spinel cadmium gallate, neutral V$_{\mathrm{Ga}}$, Ga-rich / r2SCAN / formation energy: 9.26 eV
Ni$_{5}$ZrO$_{4}$(BO$_{3}$)$_{2}$ (Pnma), neutral V$_{\mathrm{Ni}}$, Ni-rich / r2SCAN+U / formation energy: 3.78 eV
SrPd$_{4}$Bi$_{12}$ (Im$\bar{3}$), neutral V$_{\mathrm{Sr}}$, Sr-rich / r2SCAN+rVV10 / formation energy: 2.51 eV
TiMnPt$_{2}$ (P4/mmm), neutral V$_{\mathrm{Pt}}$, Pt-rich / r2SCAN / formation energy: 2.78 eV
V2GaC (P63/mmc), neutral C vacancy, C-rich / r2SCAN / formation energy: 2.47 eV
Hf$_{3}$ZrC$_{4}$ (Pm$\bar{3}$m), neutral V$_{\mathrm{C}}$, C-rich / r2SCAN / formation energy: 1.43 eV
Cu$_{2}$CdSnSe$_{2}$S$_{2}$ (Fmm2), neutral V$_{\mathrm{Cu}}$, Cu-rich / r2SCAN / formation energy: 0.47 eV
La$_{4}$SiO$_{2}$ (Cmcm), neutral V$_{\mathrm{O}}$, O-rich / r2SCAN / formation energy: 6.21 eV